DFT results

TASK run on a Ga vacancy with added H near the interface of Al2O3 on GaN(0001), 3.4 Å into the GaN from interface 1, the Ga face, (0001), of GaN against Al2O3 (remark: one site in one model; shallow levels aren't counted; the defect moves or rebonds away from this site; includes a wider rearrangement of the stack) finished: thermodynamically stable charge state for EF at the GaN valence band maximum = 4 e, lowest-energy charge state with the Fermi level at the GaN CBM = -2 e
r2SCAN on r2SCAN+rVV10 geometries run on beta-Si₃N₄ (0001) (clean surface), intact adsorbed Cl2, adsorption density 0.67 nm⁻² (remark: the surface is metastable, as it has a lower form; at best metastable, as a reacted form is lower) finished: adsorption-induced vacuum level shift ΔE_vac (relative to the surface without adsorbate) = 0.01 eV
ωB97X-D3(BJ) run on reactant complex of the gas-phase reaction MoCp2 + Si(OH)2(OSiH3)2 → MoH(OSi(OH)(OSiH3)2)Cp2, triplet; second reactant: a molecular model of a geminal silanol; surface modeled: silica finished: molar entropy at 298 K and 1 bar referenced to the isolated reactants = -178.7 J/(mol K), Hirshfeld charge of the first reactant fragment = 0.09 e, total spin population on the atoms of the first reactant = 1.96
r2SCAN+rVV10 run on SiO₂/Si₀.₅Ge₀.₅(001) strained to Si, Si dangling bond (backed by two Si and one Ge, a centre of the Pb family) near the interface, 0.9 Å into the Si0.5Ge0.5 from interface 1, total charge 0, reaction: Si• + HCl → Si-Cl + H (remark: one path at one site in one model; the released atom ends up bonded, not free; the products have a lower arrangement; not checked against measurements) finished: final-state energy relative to the isolated neutral dangling bond and gas-phase HCl = -0.31 eV
DD-PBE0 on HSE06 geometries run on HfZrO₄ (Pc), W–vacancy defect pair (WHf–VO), polar orthorhombic phase, Hf and Zr in alternate (001) planes, charge 0, spin 1, on the O site with 2 Hf and 2 Zr at a mean 2.19 Å, about C1 symmetry, nucleus: Hf with 6 O at 2.01 to 2.22 Å, 3.52 Å from the atom with the most spin (remark: hardly checked against measurements for such a metal; the isotropic part lacks core polarization) finished: isotropic hyperfine coupling constant of ¹⁷⁷Hf = -7.93 MHz, axial part (A∥ − A_iso)/2 of the ¹⁷⁷Hf hyperfine tensor = -0.59 MHz
r2SCAN with HSE06 band edges run on InAl3P4 (P-43m), Pt on In's site, an ordered alloy, in the growth that favours it most, with chemical potentials relative to the elements of -1.34 eV for Pt and -0.24 eV for In (remark: not checked against measurements) finished: E_f(q = +2, EF = E_VBM) = 2.01 eV, E_f(q = +1, EF = E_VBM) = 2.21 eV, E_f(q = 0, EF = E_VBM) = 2.87 eV, E_f(q = -1, EF = E_VBM) = 4.28 eV, E_f(q = -2, EF = E_VBM) = 6.22 eV, E_form (EF at midgap) = 2.87 eV
r2SCAN+rVV10 run on short-circuited metal-insulator-metal stack (metal: Pt(111), insulator: wurtzite AlN(0001)), 8 cation planes thick, fcc Pt strained to fit the film, abrupt single-domain model, with 1/3 H added for each outermost cation at its top interface, polarized away from the top interface (remark: not checked against measurements; an electrode reconstructed; an electrode reconstructed in the reference capacitor; includes any change in the interface's reconstruction) finished: uncorrected E_add(H) relative to the stoichiometric interface and H₂ at 0 K = -0.70 eV per H added
DD-PBE0 on HSE06 geometries run on rutile SnO₂, N–Zn defect pair (NO–ZnSn), charge 0, spin 1/2, about C1 symmetry, nucleus: N with 1 O at 1.34 Å and 2 Sn at 2.16 to 2.17 Å, part of the defect and with the most spin (remark: the sign means little, as η is near 1) finished: ¹⁴N quadrupole coupling constant e²qQ/h = 4.02 MHz
PBEsol run on diffusion of the pair of substitutional Al and a vacancy on Si sites in bulk C11b WSi2 (remark: not checked against measurements) finished: E_mig = 0.67 eV
HISS + one-dimensional multiphonon theory with HSE06 coupling run on monoclinic HfO₂, La–Cu defect pair (La_{Hf}–Cuᵢ), M_tot = 1 μ_B at q = +1, M_tot = 0 μ_B at q = 0 (remark: one vibration describes it poorly; other routes probably dominate; such values missed their lab check badly, and real capture can be far faster) finished: direct multiphonon electron capture cross-section at 300 K, charge state +1 = 9.8e-24 cm²
rev-vdW-DF2 run on NiCl adsorbed on Ni-terminated δ-Ni2Si(100) (axes b < a < c) precovered with 22.9 Ni per nm², A = 1.05 nm² finished: shortest bond from adsorbate Ni to surface Ni = 2.37 Å, shortest adsorbate-to-substrate Cl–Ni bond distance = 2.21 Å, Ni–Cl bond distance in the adsorbate = 2.19 Å
HISS run on 3C-SiC (F-43m), Si-site Cr (CrSi), M_tot = 1 μ_B at q = +1, M_tot = 2 μ_B at q = 0 (remark: such values missed their lab check) finished: reorganization energy in charge state +1, from the optimized geometry of charge state 0 = 0.35 eV, Huang–Rhys factor in charge state +1, starting from the geometry of charge state 0 = 4.0, effective phonon energy at charge +1, +1/0 configuration coordinate = 80 meV, reorganization energy in charge state 0, from the optimized geometry of charge state +1 = 0.37 eV, Huang–Rhys factor in charge state 0, starting from the geometry of charge state +1 = 4.3, effective phonon energy at charge 0, +1/0 configuration coordinate = 82 meV
HSE06 at r2SCAN's lattice run on A-La₂O₃, N–Si defect pair (NO–SiLa), charge +3, at a 4-fold site of O, C1 symmetry, local vibrational mode: the highest of 5, mainly a stretch of O-N (remark: its lab check passed, but had no case like this) finished: harmonic frequency ω = 1174 cm⁻¹
r2SCAN run on tetragonal GeO₂, Ge-site Pt (PtGe), most stable geometry for each charge state (remark: the supercell may bias an open shell's anisotropy; not checked against measurements) finished: strain derivative of the defect formation energy, dE_f/dε, for biaxial tension in the (001) plane, q = +1, EF at the VBM = -39 meV/%, rate of change of formation energy with axial tensile strain, stress applied along [100] only, charge +1, electron chemical potential at the valence band maximum = -10 meV/%
r2SCAN+rVV10 on r2SCAN geometries run on amorphous SiOCN with 11% H and one added Ni atom, defect charge 0, ensemble average over cells (remark: not checked against measurements; the glass is a bond-switching model; a lower path may be missing) finished: migration energy barrier to a distance of 10 Å, referenced to the lowest site = 2.49 eV
r2SCAN+rVV10 run on bare Rh(111), band of the skeletal bend at CH bonded to two C and Ru (mixed with the skeletal bend at Ru bonded to five C and three Rh; bend of CH bonded to two C and Ru; the higher in wavenumber of 2 such; 2 modes per cell) at the reacting site after the step RuCp2 → Ru(C5H5)* + C5H5*, 1.0 nm² cell (remark: not checked against measurements; the product may have lower forms) finished: IIR per cell (E ⊥ surface) = 0.4 km/mol
HSE06 on r2SCAN geometries run on low-density amorphous InGaZnO₄ (4.75 g/cm³), O atom (neighbours Zn at 1.94 Å (which has 4 O), Zn at 2.13 Å (4 O), In at 2.17 Å (4 O), In at 2.17 Å (5 O); 5.19 Å from the defect) at an O vacancy (charge +1; the missing O was bonded to 1 In, 1 Ga and 2 Zn; nearest metals Ga at 2.0 Å, In at 2.1 Å, Zn at 2.7 Å, Zn at 2.8 Å and In at 3.3 Å) (remark: a learned potential made the glass; this form is never the stable one in HSE06) finished: s contribution to the local spin moment in the PAW sphere = 0.008 electrons, p-orbital spin population in the atom's PAW sphere = 0.052 electrons
ωB97M-V with measured sublimation enthalpies and rev-vdW-DF2's formation energy of the solid run on the reaction 5 Ti(N(CH3)2)4(g) + 6 Si2Cl6(g) → Ti5Si3(s) + 9 SiCl4(g) + 20 CH3NCH2(g) + 10 H2(g) (remark: this method missed its lab check) finished: enthalpy of reaction at 298 K = 19.24 eV
HSE06 run on Si substituting for C close to the interface between SiO₂ and 4H-SiC(1-100), at a depth of 1.0 Å in the 4H-SiC from interface 2, site bound to 4 Si (remark: one site in one model) finished: total spin magnetization in charge state 0 = 0.00 μB, length of the shortest bond formed by the Si atom, with Si, in the 0 charge state = 2.168 Å, intrinsic atomic orbital (IAO) partial charge of Si in charge state 0 = -0.36 e
r2SCAN+rVV10 run on Si(100)-(2×1) with 0.5 ML OH and 0.5 ML H (one of each on every dimer, OH all on one side of the row), band of the bend of OH bonded to Si (mixed with the Si-O stretch of OH bonded to Si; motion of the slab's own bonds; one mode per cell) at the reacting site after the step O-H* + O-MoO2Cl* → (O)2MoO2* + HCl (earlier: MoO2Cl2 binds at O-H and loses Cl as HCl), simulation cell of 1.2 nm² (remark: the product may have lower forms) finished: harmonic frequency ω = 883 cm⁻¹, harmonic wavenumber with deuterium substituted for hydrogen = 647 cm⁻¹
r2SCAN run on CuAl2 (I4/mcm), free-standing 1.12 nm thick (101) film, 18 atomic layers, both faces Al-terminated and cut 0.34 Å above the next Cu layer, with 4.3 Cl atoms/nm² adsorbed in an ordered layer on the top face, 300 K, current along [1-1-1] (remark: not checked against measurements) finished: ballistic electrical conductance per unit transverse length = 6.28 G₀/nm, specific ballistic conductance Gb/A = 0.433 ×10¹⁵ S/m², bulk-normalized ballistic conductance per area = 0.454, conductivity relative to bulk at the same constant relaxation time = 0.293
PBEsol on r2SCAN+rVV10 geometries run on a shorted capacitor of polar (Pca21) Hf0.5Zr0.5O2 (001) between RuAl(110) electrodes, 8 cation planes thick, ordered alloy, CsCl-type RuAl strained to fit the film, abrupt single-domain model, polarization counted from cubic fluorite, with 1 O added for each outermost cation at its top interface, polarized away from the top interface (remark: the same calculation in HSE06 missed its lab check; an electrode reconstructed) finished: electron SBH at the interface on the tail side of the polarization vector = 1.43 eV, conduction-band offset from the electrode Fermi level (P toward the interface) = 1.50 eV, EF − EV at the interface that the polarisation points away from = 2.62 eV, hole injection barrier at the electrode to which the polarization points = 2.55 eV
transition-state theory on r2SCAN+rVV10 run on W/Cu(2 ML)/Ru(0001) (single adatom, pseudomorphic film) (remark: not checked against measurements; the adatom is metastable, as it's lower once it enters or rearranges the surface; it's partly embedded in the top layer; functionals disagree on its spin; the added element's arrangement is assumed; the prefactor is assumed, and may be tenfold off) finished: per-path rate constant for hopping in the lowest-barrier direction at 25 °C = 7.8e+06 s⁻¹, per-path rate constant for hopping in the lowest-barrier direction at 100 °C = 1.5e+08 s⁻¹, per-path rate constant for hopping in the lowest-barrier direction at 250 °C = 4.7e+09 s⁻¹, per-path rate constant for hopping in the lowest-barrier direction at 400 °C = 3.4e+10 s⁻¹
PBEsol run on cubic Ni₃Al (Pm-3m), randomly distributed Al vacancies, defect concentration 48% on the Al sublattice, 12.0 per 100 sites overall, FM starting configuration (remark: the lattice partly rebuilt itself on relaxing; a cell changed shape, which a film might not allow) finished: closest Al···Al contact = 2.59 Å, shortest Al–Ni distance = 2.28 Å, closest Ni···Ni contact = 2.24 Å